Simulation summary

Formula; Space group; Case; Functional; Result
monoclinic Ge4OS3; Pm, #6; -0.8% axial strain in the [010] direction; SCAN; theoretical energy gap 1.07 eV
rhombohedral Sb; R-3m; -2% uniaxial strain along [11-20]; PET-OMAD-S (machine-learned potential); min. optical phonon freq. at Γ (imag. as negative) 92.00 1/cm